DFT results

Crystal & Space group & Case & Theory & Remark & Result \\
\hline
a-InGaZnO (In:Ga:Zn = 3:1:2) & - & Ga atom (bonded to 5 O at 1.90 to 2.16 Å), pristine, quenched model 2 & LAK on r2SCAN geometries & such values missed their lab check; a learned potential made the glass & quadrupole interaction constant C_Q of the ⁷¹Ga nucleus -13.6 MHz \\
reaction of HF with GeH(SiH3)(OH)–SiH3 (model compound for SiGe) that cleaves the Ge–Si linkage in aqueous solution & - & associative attack at 1 molar etchant, with 3 more water molecules included explicitly & ωB97M-V/SMD//B3LYP-D4 & this method missed its lab check & ΔGRC relative to isolated reactants (T = 25 °C) 16.4 kJ/mol; G(TS1) − ΣG(isolated reactants) at 25 °C (Ge–F bond formation and 4 H transfers) 61.7 kJ/mol; Gibbs free energy of the intermediate (adduct) relative to the separated reactants at 25 °C 3.3 kJ/mol; relative Gibbs energy of TS2 at 25 °C (Ge-Si cleavage and 2 H transfers, separated reactants set to zero) 156.5 kJ/mol; G_rel of the product complex (25 °C, reference: infinitely separated reactants) -12.3 kJ/mol \\
CH2CHCHCHCHCH ring adsorbed on Mo(321) & - & - & optB88-vdW//rev-vdW-DF2 & the same calculation in rev-vdW-DF2 missed its lab check & formation energy w.r.t. CH4(g) + H2(g) 3.95 eV \\
W(110) (clean surface) & - & (1,3-cyclohexadiene)(p-cymene)ruthenium adsorbed, 1.13 nm² supercell & optB88-vdW//r2SCAN+rVV10 & not checked against measurements; crowded by its periodic images; the adsorbed molecule has a nearly broken bond & ΔE_ads for the molecularly adsorbed state (negative = stable) -3.77 eV \\
Ru(0001) (clean surface) & - & (cyclopentadienyl)tris(dimethylamido)hafnium adsorbed on a full inhibitor layer of butylphosphonic acid (bound by BuPO3H2 → PC4H10O3* + ½ H2; 5.7 per nm²), 1.57 nm² supercell & transition-state theory on optB88-vdW//r2SCAN+rVV10 & not checked against measurements; the reference layer relaxed to a lower form; with estimated vibrations & Arrhenius activation energy of molecular desorption at 250 °C 0.87 eV; log10 of the rate constant for non-dissociative desorption in s⁻¹ at 150 °C 8.7; log10 of the rate constant for non-dissociative desorption in s⁻¹ at 250 °C 10.7; log10 of the rate constant for non-dissociative desorption in s⁻¹ at 350 °C 12.1 \\
Al2Au & Fm-3m & V_Au-V_Al divacancy & DFT (PBEsol) & not checked against measurements & pair binding energy (Al vacancy and Au vacancy, isolated defects minus complex) 0.20 eV \\
one Ag atom on a free-standing pristine HfS2 monolayer with the octahedral 1T structure & - & adsorbed state, relaxed & r2SCAN+rVV10 & this method missed its lab check & magnitude of z relative to the sheet midplane 2.97 Å \\
interstitial H near the interface of SiO2 on the polar faces of Al0.25Ga0.75N & - & 4.8 Å into the Al0.25Ga0.75N from interface 2, the N face, (000-1), of Al0.25Ga0.75N against SiO2, bonded to 1 N at charge +1, bonded to 2 Al + 1 Ga at charge -1 & hybrid DFT (HSE06) & one site in one model; a metastable level; this method missed its lab check & thermodynamic charge-state transition energy (0/-1) from the valence band top of Al0.25Ga0.75N 1.90 eV; trap depth below the Al0.25Ga0.75N conduction band edge, 0/-1 transition 1.82 eV; 0/-1 CTL referenced to the VBM of amorphous SiO2 2.84 eV; EC − Et (0/-1, a-SiO2) 4.63 eV \\
beta-Si3N4 & - & complex formed by a Si-on-N antisite defect and a N monovacancy, charge +1, spin 1/2, on the N site with 3 Si at a mean 1.73 Å and the N site with 3 Si at a mean 1.74 Å, about C1 symmetry, nucleus: Si with 4 N at 1.72 to 1.74 Å, 5.93 Å from the atom with the most spin & hybrid DFT (HSE06) & the isotropic part lacks core polarization & smallest-magnitude principal value of the ²⁹Si hyperfine tensor -20.2 MHz; ²⁹Si principal hyperfine coupling constant (intermediate in magnitude) -20.3 MHz; ²⁹Si HF tensor principal value Aii (largest in magnitude) -26.0 MHz \\
free-standing (001) slab of tetragonal (P42/nmc) HfO2 with 4 cation layers & - & 3.6 x 3.6 x 5.2 Å reference cell for hkl, uncovered surfaces & one-shot HSE06 on r2SCAN+rVV10 orbitals and geometries & not checked against measurements; it may have no barrier to the lower form; only metastable; the k-mesh can miss a band edge & IP (average of both sides) 8.46 eV; average electron affinity (EA) of the top and bottom surfaces 2.96 eV; calculated bandgap energy (counting any surface states) 5.51 eV \\
am-Ga2O3 & - & O atom (bonded to 3 Ga at 1.88 to 2.06 Å), pristine, quenched model 1 & HSE06 on r2SCAN geometries & such values missed their lab check; a learned potential made the glass & ¹⁷O quadrupole coupling constant (C_Q) 5.20 MHz \\
hydrogen-terminated germanium (111) with one Ge-H bond per top-layer atom & - & etch step (*Ge)3Ge(OH) + HF(g) → (*Ge)2GeF(OH) + *GeH (HF breaking the Ge-Ge back bond), 1.25 nm² surface cell & HSE06-D3(BJ)//r2SCAN+rVV10 & not checked against measurements; a structure isn't fully relaxed & binding energy of the reactant to the surface (negative if bound) -0.53 eV; ΔE (separated reactants → product) 0.48 eV \\
dissociation of an isolated HOF molecule into OH and F⁻ upon capture of a free electron & - & - & PBE0-D3(BJ)//ωB97X-D3(BJ) & not checked against measurements & thermochemical onset at 0 K -1.28 eV \\
the reaction CCCHO* → CHCC* + O* on Cu(111) & - & - & harmonic transition-state theory on rev-vdW-DF2 & this method missed its lab check on barriers & log10(kf/s⁻¹) at 200 °C -4.4; log10(kf/s⁻¹) at 300 °C -1.6; log10(kf/s⁻¹) at 400 °C 0.4; lg(k_rev/s⁻¹) at 300 °C, site-normalised, unit coverages 5.7 \\
a-InGaZnO4 (low density, 5.24 g/cc) & - & O atom (bonded to 4 In at 2.14 to 2.22 Å), pristine, quenched model 6 & LAK on r2SCAN geometries & such values missed their lab check; a learned potential made the glass; the sign means little, as η is near 1 & ¹⁷O quadrupole coupling constant (C_Q) 1.59 MHz \\
bare TiN(100) surface & - & reaction Hhfac → hfac* + H* (by O-H scission, with the H going to the surface's N; Hhfac = hexafluoroacetylacetone (enol)), 1.16 nm² supercell & r2SCAN+rVV10 & - & H–N separation at the saddle point for the bond that forms 1.27 Å; dTS(O–H) of the bond cleaved in the reaction 1.22 Å; lower bound for the imaginary normal-mode frequency of the first-order saddle point 1076 cm-1; ZPE correction to the transition-state energy, relative to the separated reactants -0.16 eV \\
α-cristobalite SiO2(101) with 4.9 single silanols per nm² & - & reaction O-VOCl2* + H2O → O-VOCl(OH)* + HCl (co-reactant's ligand exchange; following O-H* + VOCl3 → O-VOCl2* + HCl; the grafted V is bonded to one O of the surface), 1.63 nm² cell & ωB97M-V//r2SCAN+rVV10 & not checked against measurements & binding energy before reaction (negative if bound) -0.62 eV; overall reaction energy, from separated reactants to separated products 0.17 eV; reaction energy at the most stable site found, from separated reactants to separated products 0.00 eV; reaction energy excluding product desorption (separated reactants to adsorbed products) -0.27 eV; energy required to desorb the gaseous product 0.43 eV \\
anatase (TiO2) & - & Ir replacing Ti & DFT (r2SCAN) & - & net atomic charge of Ir from Bader analysis, defect charge state -1 1.64 e \\
Si(100)-(2×1):H with H–Si–Si–H dimers & - & surface Si atom (bonded to H and 2 Si, and to Co of the adsorbate; 0.3 Å above the adsorbate-free surface's top heavy atom) beside the adsorbed product of the step Si-H* + CoCp2 → Si-Co(C5H5)* + CpH, 0.85 nm⁻² coverage & r2SCAN+rVV10 & the product may have lower forms & r(Si-H) 1.51 Å; smallest bond length d(Si–Si) 2.39 Å; longest Si–Si bond 2.41 Å; substrate–adsorbate bond distance d(Si–Co) 2.32 Å \\
sapphire (Al2O3) & - & complex formed by Cl replacing O and H at an interstitial site, charge +1, spin 1/2, about C1 symmetry, nucleus: O with 4 Al at 1.87 to 1.99 Å and 1 H at 2.00 Å, 2.0 Å from the atom with the most spin & hybrid DFT (HSE06) & this charge is never the stable one & oxygen-17 hyperfine interaction tensor eigenvalue closest to zero -28.9 MHz; principal component of A(¹⁷O) with the second-largest magnitude -28.9 MHz; principal component of A(¹⁷O) with the largest absolute value -60.5 MHz; A_iso^core(¹⁷O) 7.93 MHz \\
S-doped GaAs (F-43m, 6.9×10²⁰ cm⁻³, 3.12% of As sites substituted) & - & regularly spaced neutral dopants, constrained to the pristine r2SCAN cell, no SO coupling & TASK on r2SCAN geometries & the same calculation in HSE06 missed its lab check & Burstein–Moss shift of the undoped host at the same electron concentration in the rigid-band approximation 0.728 eV; m*_opt (undoped host, rigid bands, same electron concentration) 0.209 m0; bare plasma frequency ωp of the pristine host under rigid-band n-type doping to the same carrier density 2.13 eV \\
gas-phase dissociative electron attachment e⁻ + YCl3(NCMe) → YCl3⁻ + MeCN & - & NCMe: acetonitrile & r2SCAN-D4//ωB97X-D3(BJ) & not checked against measurements & thermochemical onset at 0 K -0.24 eV \\
Mg + Sn system (two neutral atoms in free space) & - & lowest-energy state found, with respect to the isolated atoms & scalar-relativistic MP2 & not checked against measurements & interatomic potential at 0.5 Å 1144.8 eV; interatomic potential at 0.6 Å 659.7 eV; interatomic potential at 0.7 Å 409.3 eV; interatomic potential at 0.9 Å 165.6 eV; interatomic potential at 1 Å 104.5 eV; interatomic potential at 1.1 Å 67.57 eV \\
AlI adsorbed on (110)-oriented, Al/Ni-terminated NiAl after prior adsorption of 10.7 O atoms per nm² & - & surface cell area 0.94 nm² & rev-vdW-DF2 & this method missed its lab check on clean surfaces; the surface itself rearranges & chemisorption or physisorption energy (negative if bound) -3.92 eV; ΔΔE_ads vs. clean surface (positive = weaker binding) -1.50 eV \\